Calculated properties

gaseous HfCp2H2⁻, doublet, anion of: bis(cyclopentadienyl)dihydridohafnium | ωB97X-D3(BJ) | zero-point energy 4.875 eV